Calculated properties

Task: estimate the HSE06 on r2SCAN geometries result for a Zn atom (bonded to 4 O at 1.94 to 2.16 Å) in amorphous indium-zinc oxide (2:1 In:Zn) (melt-quench model no. 7, without defects) (remark: such values missed their lab check; a learned potential made the glass).
Answer: ⁶⁷Zn quadrupolar coupling constant C_Q 24.9 MHz

Task: estimate the r2SCAN result for a Zn atom (bonded to 4 O; 2.79 Å from the defect) at an O vacancy with one H 3.5 Å away (charge -1; as H on metal; the missing O was bonded to 1 In and 3 Zn; the metals nearest to the vacant site are Zn at 1.5 Å, Zn at 2.0 Å, Zn at 2.1 Å, In at 2.1 Å and In at 3.5 Å) in amorphous In-Zn oxide (In:Zn = 1:3) (remark: such values missed their lab check; a learned potential made the glass; it may ionize in a larger cell; metals trap two of the electrons, and in HSE06 such forms are almost never as stable as charge +1).
Answer: ⁶⁷Zn quadrupolar coupling constant C_Q 30.4 MHz and quadrupolar asymmetry 0.41

Task: estimate the LAK on r2SCAN geometries result for a Zn atom (bonded to 4 O; 3.21 Å from the defect) at an O vacancy holding one H (charge -1; as H on metal; the missing O was bonded to 1 Ga and 3 Zn; nearest metals Zn at 1.8 Å, Zn at 1.9 Å, Zn at 1.9 Å, Ga at 2.3 Å and Zn at 3.2 Å) in amorphous gallium-zinc oxide (1:2 Ga:Zn) (remark: such values missed their lab check; a learned potential made the glass; metals trap two of the electrons, and in HSE06 such forms are almost never as stable as charge +1).
Answer: ⁶⁷Zn quadrupolar coupling constant C_Q -30.7 MHz

Q: What does LAK on r2SCAN geometries give for a Zn atom (bonded to 4 O; 3.08 Å from the defect) at interstitial H (charge -1; as H on metal; nearest metals Zn at 1.6 Å, Zn at 1.7 Å, In at 2.9 Å, In at 2.9 Å and Zn at 3.0 Å) in amorphous InGaZnO_x (In/Ga/Zn molar ratio 1/1/4) (remark: such values missed their lab check; a learned potential made the glass; usually not the lowest form at this charge)?
A: The ⁶⁷Zn quadrupolar coupling constant C_Q is -10.7 MHz.